Q: What does r²SCAN+rVV10 give for the reaction P-O + HCl → P-Cl + H-O of one molecule with one P-O bond in borophosphosilicate glass (Si28B6P4O75, B:P:Si = 3:2:14) (at one 1.58 Å bond picked for a low product, with the attacked P bonded to 4 O, and the leaving O to 1 P and 1 Si at an angle of 122° to the bond, in the product) (remark: the glass is a bond-switching model; other bonds change too; the molecule splits at another bond first)?
A: The P–O distance for the scissile bond (attacked to departing atom) is 3.23 Å, the distance between the attacked P and the Cl of the molecule is 1.96 Å, the distance of the transferred hydrogen atom from the molecule's chlorine atom is 3.97 Å and the distance between the leaving-group oxygen and the transferring hydrogen is 0.98 Å.